Calculated properties

We ran r2SCAN meta-GGA on Nb2GeC MAX phase and found that its average QTAIM charge of Nb is 1.39 e, its average QTAIM charge of Ge is -0.92 e and its average QTAIM charge of C is -1.86 e.

We ran r²SCAN+rVV10 on Al2AuCsBr8 [R-3] and found that its average QTAIM charge of Cs is 0.86 e, its average QTAIM charge of Au is 0.38 e, its average QTAIM charge of Al is 2.35 e and its average QTAIM charge of Br is -0.74 e.

We ran r²SCAN+rVV10 on C10H8N6 [P2_1] and found that its average QTAIM charge of C is 0.31 e, its average QTAIM charge of H is 0.17 e and its average QTAIM charge of N is -0.75 e.

When VHfP [Pnma] is calculated with r2SCAN meta-GGA, the average QTAIM charge of Hf is 1.37 e, the average QTAIM charge of V is 0.57 e and the average QTAIM charge of P is -1.95 e.

We ran r²SCAN+rVV10 on Fr3H2F [Immm] and found that its average QTAIM charge of Fr is 0.80 e, its average QTAIM charge of H is -0.75 e and its average QTAIM charge of F is -0.90 e.

We ran r2SCAN meta-GGA on Ga4Yb3Ge6 [C2/m] and found that its average QTAIM charge of Yb is 1.40 e, its average QTAIM charge of Ga is 0.08 e and its average QTAIM charge of Ge is -0.75 e.

When YAuGa3 [I4mm] is calculated with r2SCAN meta-GGA, the average QTAIM charge of Y is 1.74 e, the average QTAIM charge of Au is -1.45 e and the average QTAIM charge of Ga is -0.10 e.

When NaCl-type PaN is calculated with r2SCAN meta-GGA, the average QTAIM charge of Pa is 1.82 e and the average QTAIM charge of N is -1.82 e.

When Sr2ScAlSe5 [Cmc21] is calculated with r²SCAN+rVV10, the average QTAIM charge of Sr is 1.52 e, the average QTAIM charge of Sc is 1.81 e, the average QTAIM charge of Al is 2.22 e and the average QTAIM charge of Se is -1.41 e.

We ran r2SCAN meta-GGA on Sn4Rh4La3 [Immm] and found that its average QTAIM charge of La is 1.47 e, its average QTAIM charge of Rh is -1.18 e and its average QTAIM charge of Sn is 0.08 e.

When ZnPtNiZr [I-4m2] is calculated with r2SCAN meta-GGA, the average QTAIM charge of Zr is 1.69 e, the average QTAIM charge of Ni is -0.37 e, the average QTAIM charge of Pt is -1.46 e and the average QTAIM charge of Zn is 0.13 e.

We ran r2SCAN meta-GGA on WMgTe3O12 [P2] and found that its average QTAIM charge of Mg is 1.77 e, its average QTAIM charge of W is 3.15 e, its average QTAIM charge of Te is 3.11 e and its average QTAIM charge of O is -1.19 e.

We ran r²SCAN+rVV10 on InCdCsBr4 [P2_1/m] and found that its average QTAIM charge of Cs is 0.86 e, its average QTAIM charge of Cd is 1.00 e, its average QTAIM charge of In is 0.71 e and its average QTAIM charge of Br is -0.64 e.

We ran r2SCAN meta-GGA on Pd3La4Ge [Pmm2] and found that its average QTAIM charge of La is 1.39 e, its average QTAIM charge of Pd is -1.37 e and its average QTAIM charge of Ge is -1.44 e.

We ran r2SCAN meta-GGA on PdSe [P4_2/mbc] and found that its average QTAIM charge of Pd is 0.21 e and its average QTAIM charge of Se is -0.21 e.

When V4Y2Si3C3 [C2/c] is calculated with r2SCAN meta-GGA, the average QTAIM charge of Y is 1.63 e, the average QTAIM charge of V is 1.25 e, the average QTAIM charge of Si is -0.95 e and the average QTAIM charge of C is -1.80 e.

We ran r²SCAN+rVV10 on YAgKBr6 [C2] and found that its average QTAIM charge of K is 0.86 e, its average QTAIM charge of Ag is 0.69 e, its average QTAIM charge of Y is 2.09 e and its average QTAIM charge of Br is -0.61 e.

We ran r²SCAN+rVV10 on AuGeSe3 [C2/m] and found that its average QTAIM charge of Au is 0.15 e, its average QTAIM charge of Ge is 0.94 e and its average QTAIM charge of Se is -0.36 e.

When Al4YGd3O12 [Pm] is calculated with r2SCAN meta-GGA, the average QTAIM charge of Gd is 2.16 e, the average QTAIM charge of Y is 2.24 e, the average QTAIM charge of Al is 2.59 e and the average QTAIM charge of O is -1.59 e.

When MgKH2F [P4/mmm] is calculated with r2SCAN meta-GGA, the average QTAIM charge of K is 0.82 e, the average QTAIM charge of Mg is 1.71 e, the average QTAIM charge of H is -0.80 e and the average QTAIM charge of F is -0.93 e.

When SnNb3S6 [P6322] is calculated with r2SCAN meta-GGA, the average QTAIM charge of Sn is 1.20 e, the average QTAIM charge of Nb is 1.60 e and the average QTAIM charge of S is -1.00 e.

When MgZn2(AsO4)2 [P21/c] is calculated with r2SCAN meta-GGA, the average QTAIM charge of Mg is 1.79 e, the average QTAIM charge of Zn is 1.39 e, the average QTAIM charge of As is 2.85 e and the average QTAIM charge of O is -1.29 e.

We ran r2SCAN meta-GGA on Al3Zn4MgBa2 [P-4m2] and found that its average QTAIM charge of Ba is 1.17 e, its average QTAIM charge of Mg is 1.34 e, its average QTAIM charge of Zn is -1.05 e and its average QTAIM charge of Al is 0.17 e.

When Sc4As3S [Cmmm] is calculated with r2SCAN meta-GGA, the average QTAIM charge of Sc is 1.68 e, the average QTAIM charge of As is -1.73 e and the average QTAIM charge of S is -1.50 e.